Simulation summary

With r2SCAN, we obtain for intermetallic Ti6RuPd (#200) a volume of 15.8 Å³/atom.
With PET-OMat-S (machine-learned potential), we obtain for calcium iron silicide (CaFe2Si2) (#139) (uniaxial strain ∥ [001]: -3%) a volume of 15.2 Å³/atom.